DD-PBE0 on HSE06 geometries predicts that Ca on Y's site in cubic Y2O3 in Ia-3 (charge 0, spin 1/2, on the Y site with 6 O at a mean 2.28 Å, about C1 symmetry, nucleus: Y with 6 O at 2.17 to 2.53 Å, 2.53 Å from the atom with the most spin) (remark: a lower, rearranged state exists) has an integrated spin magnetization in the atom's Voronoi volume of -0.002 electrons.
r2SCAN on HSE06 geometries predicts that a Sb_{C} center in diamond (C) (charge 0, spin 1/2, about C3v symmetry, nucleus: C with 4 C at 1.54 Å, 4.65 Å from the atom with the most spin, mean of 3 alike) (remark: the cell is far too small for this state) has an integrated spin magnetization in the atom's Voronoi volume of 0.006 electrons.
PBEsol on HSE06 geometries predicts that Ti on Si's site next to interstitial O in 4H-SiC in P63mc (4H polytype, charge -1, spin 1/2, on the quasi-cubic site of Si, about Cs symmetry, nucleus: Si with 4 C at 1.84 to 1.92 Å, 2.96 Å from the atom with the most spin) (remark: this charge is never the stable one; sensitive to the k-mesh) has an integrated spin magnetization in the atom's Voronoi volume of 0.055 electrons.
DD-PBE0 on HSE06 geometries predicts that a nearest-neighbor Nb_{Hf}–Sc_{Hf} pair in monoclinic HfO₂ (charge -1, spin 1/2, about C1 symmetry, nucleus: Hf with 7 O at 2.02 to 2.26 Å, 3.39 Å from the atom with the most spin) has an integrated spin magnetization in the atom's Voronoi volume of 0.007 electrons.
DD-PBE0 on HSE06 geometries gives a nearest-neighbor Zr_{Si}–Zr_{Si} pair in α-quartz SiO₂ in P3₂21 (charge +1, spin 1/2, about C1 symmetry, nucleus: Zr with 4 O at 1.91 to 2.10 Å, part of the defect, 2.1 Å from the atom with the most spin) an integrated spin magnetization in the atom's Voronoi volume of -0.004 electrons.
DD-PBE0 on HSE06 geometries gives a nearest-neighbor Ga_{Sn}–Ga_{Sn} pair in rutile SnO₂ (charge -1, spin 1/2, about Cs symmetry, nucleus: Sn with 6 O at 2.06 to 2.08 Å, 4.68 Å from the atom with the most spin) an integrated spin magnetization in the atom's Voronoi volume of -0.001 electrons.
HSE06 gives a nearest-neighbor C_{Ge}–v_{Ge} pair in Ge-I (at the measured lattice, charge -1, spin 1/2, about Cs symmetry, nucleus: Ge with 4 Ge at 2.44 to 2.48 Å, 3.55 Å from the atom with the most spin) (remark: sensitive to the k-mesh) an integrated spin magnetization in the atom's Voronoi volume of 0.043 electrons, a l = 0 projected spin population in the atom's PAW sphere of 0.004 electrons and a l = 1 component of the spin population in the atom's PAW sphere of 0.025 electrons.
r2SCAN on HSE06 geometries predicts that Co on Ga's site in zinc-blende GaAs in F-43m (charge -1, spin 3/2, about Td symmetry, nucleus: Ga with 4 As at 2.45 to 2.46 Å, 6.92 Å from the atom with the most spin, mean of 12 alike) has an integrated spin magnetization in the atom's Voronoi volume of 0.000 electrons.
PBEsol on HSE06 geometries predicts that La on Zr's site next to a vacancy of O in monoclinic ZrO2 in P21/c (charge 0, spin 1/2, on the O site with 3 Zr at a mean 2.09 Å, about C1 symmetry, nucleus: Zr with 7 O at 2.04 to 2.29 Å, 3.46 Å from the atom with the most spin) has an integrated spin magnetization in the atom's Voronoi volume of 0.006 electrons.
r2SCAN on HSE06 geometries predicts that Cu on Zn's site next to Sn on Zn's site in wurtzite ZnO in P63mc (charge +2, spin 1/2, about C1 symmetry, nucleus: Sn with 4 O at 1.95 to 1.96 Å, part of the defect, 3.49 Å from the atom with the most spin) has an integrated spin magnetization in the atom's Voronoi volume of -0.001 electrons.
HSE06 gives F on O's site next to F on O's site in alpha-Al2O3 in R-3c (charge +1, spin 1/2, about C2 symmetry, nucleus: F with 2 Al at 1.80 to 1.86 Å, part of the defect, 2.38 Å from the atom with the most spin, mean of 2 alike) (remark: this charge is never the stable one) an integrated spin magnetization in the atom's Voronoi volume of 0.125 electrons, a l = 0 projected spin population in the atom's PAW sphere of 0.014 electrons and a l = 1 component of the spin population in the atom's PAW sphere of 0.038 electrons.
PBEsol on HSE06 geometries gives Mn on Ga's site next to a vacancy of N in wurtzite GaN in P63mc (charge +3, spin 2, about Cs symmetry, nucleus: Mn with 3 N at 1.88 to 1.91 Å, part of the defect and with the most spin) an integrated spin magnetization in the atom's Voronoi volume of 3.589 electrons.